First-principles data

Lu2Ni3Si5 [Ibam] (+2% uniaxial strain along [010]) was studied in RPBE, where its density of states within about 0.4 eV of the Fermi level equals 0.277 states/eV per atom.
Within PBE, TiMo [Cmmm, No. 65] is found to have a transverse speed of sound in a polycrystal of 2.387 km/s and an elastic Debye temperature of 319.0 K.
Within PBEsol, Rb$_{2}$Pd$_{3}$Se$_{4}$ [Fddd, No. 70] (under biaxial strain of -1.5% in the (001) plane) is found to have a volume of 26 Å³ per atom.
Nb2O5 [I4/mmm] was studied in PBEsol, where its lowest optical phonon at the zone centre (negative if imaginary) equals -177.2 cm⁻¹.
Cd5Hg2SeTe6 [Imm2] was studied in Stillinger-Weber (force field), where its shear modulus (Hill average) equals 19.25 GPa, its Young's modulus (Hill average) equals 50.38 GPa, its Poisson's ratio (Hill average) equals 0.308, its longitudinal speed of sound in a polycrystal equals 3.267 km/s, its transverse speed of sound in a polycrystal equals 1.720 km/s and its elastic Debye temperature equals 178.6 K.
Within PBE, Cr$_{3}$InN$_{4}$ [Pm$\bar{3}$m, No. 221] (remark: not the ground state) is found to have a bulk modulus of 206 GPa.
Cd6S3SeTe2 [P3m1] was studied in r2SCAN+D3(BJ), where its computed smallest direct gap equals 0.491 eV.
PbGe [F$\bar{4}$3m, No. 216] (under uniaxial strain of +1.6% in the [111] direction) was studied in r2SCAN+rVV10, where its volume equals 32 Å³ per atom.